AlP(110) (F$\bar{4}$3m) deposited on ScAlN$_2$(110) (Pmc2$_1$) [wurtzite (10-10)]
functional: r²SCAN+rVV10 with HSE06 band edges
barrier height for holes going from AlP to ScAlN$_2$: 1.18 eV
barrier height for electrons going from ScAlN$_2$ to AlP: -0.77 eV

P42/mnm MgF2(110) on R-3m NaTmS2(0001)
functional: r²SCAN+rVV10 with HSE06 band edges
remark: 4f levels left out
barrier height for holes going from MgF$_2$ to NaTmS$_2$: -7.76 eV
barrier height for electrons going from NaTmS$_2$ to MgF$_2$: -1.29 eV